Simulation summary

When Li2SeO4·H2O (space group P2_1, #4) is calculated with r²SCAN, the low-frequency dielectric constant is 5.1.